First-principles data

Formula; Method; Remark; Result
the Σ65 (970)[001] symmetric tilt grain boundary in bcc W; DFT (PBEsol); the same calculation in r2SCAN missed its lab check; excess energy of the grain boundary per unit area 1.942 J/m²
the (114)[1-10] symmetric tilt grain boundary in β-Sn; DFT (PBEsol); "the same calculation in r2SCAN missed its lab check; a lower structure may exist; may depend on the cell's size; sensitive to the k-points"; excess energy of the grain boundary per unit area 0.256 J/m²
the asymmetric 45° grain boundary (-2 0 1)/(-9 1 2) in θ-CuAl2; r2SCAN meta-GGA; not checked against measurements; excess energy of the grain boundary per unit area 0.48 J/m²
asymmetric 48.6° grain boundary (2 -5 0)/(-14 -1 8) (Σ87) in CsCl-type NiAl; DFT (PBEsol); not checked against measurements; excess energy of the grain boundary per unit area 1.33 J/m²
Σ83 (992)[1-10] symmetric tilt grain boundary in bcc Mo; RPBE; the same calculation in r2SCAN missed its lab check; excess energy of the grain boundary per unit area 1.701 J/m²
the (11-21)[1-100] symmetric tilt grain boundary in hcp Ru; DFT (PBEsol); the same calculation in r2SCAN missed its lab check; excess energy of the grain boundary per unit area 1.031 J/m²
(213) twin GB in NiSi (MnP prototype); r2SCAN meta-GGA; not checked against measurements; "excess energy of the grain boundary per unit area 0.799 J/m²; interface excess volume per area 0.06 Å"
asymmetric 26.5° grain boundary (7 -12 4)/(-13 -6 2) (Σ19) in fluorite CoSi2; DFT (PBEsol); not checked against measurements; excess energy of the grain boundary per unit area 1.06 J/m²
the Σ17 (223)[1-10] symmetric tilt grain boundary in CsCl-type RuAl; DFT (PBEsol); not checked against measurements; excess energy of the grain boundary per unit area 1.523 J/m²
the Σ75 (7-51)[11-2] symmetric tilt grain boundary in rock-salt TaC; r2SCAN meta-GGA; "not checked against measurements; a lower structure may exist; may depend on the cell's size"; "excess energy of the grain boundary per unit area 2.342 J/m²; grain-boundary free volume per unit area 0.49 Å"
the asymmetric 43.2° grain boundary (5 -8 4)/(-10 -2 1) (Σ35) in L12 Al3Lu; DFT (PBEsol); not checked against measurements; excess energy of the grain boundary per unit area 1.03 J/m²
Σ29 (423)[11-2] symmetric tilt grain boundary in CsCl-type RhAl; DFT (PBEsol); not checked against measurements; excess energy of the grain boundary per unit area 1.579 J/m²
bcc Ta Σ3[11̄0](221̄)/(001) ATGB; DFT (PBEsol); the same calculation in r2SCAN missed its lab check; excess energy of the grain boundary per unit area 0.933 J/m²
Σ37 (743)[-111] symmetric tilt grain boundary in fcc Al; r2SCAN meta-GGA; this method missed its lab check; "excess energy of the grain boundary per unit area 0.642 J/m²; interface excess volume per area 0.41 Å"
fcc Ag Σ3 (111)[11̄0] symmetric tilt grain boundary; r2SCAN meta-GGA; "this method missed its lab check; sensitive to the k-points"; "excess energy of the grain boundary per unit area 0.007 J/m²; grain-boundary free volume per unit area 0.01 Å"
twin boundary on (112̄1) in WC-type TaN; DFT (PBEsol); not checked against measurements; excess energy of the grain boundary per unit area 2.506 J/m²
m-HfO₂ (121) twin boundary; HSE06 hybrid DFT; not checked against measurements; excess energy of the grain boundary per unit area 1.456 J/m²
asymmetric 67° grain boundary (0 1 -3)/(-3 -2 3) in D023 Al3Zr; DFT (PBEsol); not checked against measurements; excess energy of the grain boundary per unit area 1.21 J/m²
asymmetric 48.9° grain boundary (1 -4 0)/(-10 -2 7) (Σ51) in fcc Cu; DFT (PBEsol); not checked against measurements; excess energy of the grain boundary per unit area 1.03 J/m²
the (3 3 10)[1-10] symmetric tilt grain boundary in C11b WSi2; RPBE; not checked against measurements; excess energy of the grain boundary per unit area 2.016 J/m²
the (113)[1-10] symmetric tilt grain boundary in C11b MoSi2; RPBE; not checked against measurements; excess energy of the grain boundary per unit area 1.950 J/m²
Σ3 (441)/(225)[1-10] asymmetric tilt grain boundary in rock-salt TiN; r2SCAN meta-GGA; not checked against measurements; "excess energy of the grain boundary per unit area 1.471 J/m²; interface excess volume per area 0.36 Å"
the Σ53 (720)[001] symmetric tilt grain boundary in diamond-cubic Si; DFT (PBEsol); not checked against measurements; excess energy of the grain boundary per unit area 0.515 J/m²
the asymmetric 40.5° grain boundary (5 -14 3)/(-5 -13 6) (Σ23) in CsCl-type IrAl; r2SCAN meta-GGA; not checked against measurements; excess energy of the grain boundary per unit area 1.55 J/m²
the Σ21 (111) twist grain boundary in fluorite NiSi2; r2SCAN meta-GGA; not checked against measurements; "excess energy of the grain boundary per unit area 0.736 J/m²; interface excess volume per area 0.35 Å"
asymmetric 40.5° grain boundary (5 -14 3)/(-5 -13 6) (Σ23) in fcc Au; RPBE; "not checked against measurements; sensitive to the k-points"; excess energy of the grain boundary per unit area 0.35 J/m²
[112̄] symmetric tilt Σ25(534) grain boundary in fcc-Ir; RPBE; the same calculation in r2SCAN missed its lab check; excess energy of the grain boundary per unit area 1.448 J/m²
the (21-34) twin boundary in hcp Re; RPBE; the same calculation in r2SCAN missed its lab check; excess energy of the grain boundary per unit area 1.580 J/m²
Σ3 (557̄)//(1̄1̄3) asymmetric [11̄0] tilt boundary of a rock-salt MgO bicrystal; HSE06 hybrid DFT; not checked against measurements; excess energy of the grain boundary per unit area 2.376 J/m²
the Σ17 (410)[001] symmetric tilt grain boundary in L12 Al3Sc; r2SCAN meta-GGA; not checked against measurements; "excess energy of the grain boundary per unit area 0.889 J/m²; interface excess volume per area 0.21 Å"
(101̄2)/(101̄2) symmetric tilt interface with common [12̄10] axis between two grains of hcp Hf; r2SCAN meta-GGA; this method missed its lab check; "excess energy of the grain boundary per unit area 0.455 J/m²; grain-boundary free volume per unit area -0.02 Å"
(11-23)[1-100] symmetric tilt grain boundary in AlB2-type TiB2; RPBE; not checked against measurements; excess energy of the grain boundary per unit area 2.985 J/m²